Calculations on S occupying an Al site at the coincidence-site-lattice Σ3 (112)[1-10] symmetric tilt boundary in L1_2 Al3Sc (one solute per 1.64 nm² of GB, occupying the most loosely packed Al site) with r2SCAN (remark: not checked against measurements) yield an impurity segregation energy with respect to a substitutional lattice site in bulk Al3Sc (negative if bound) of -0.70 eV.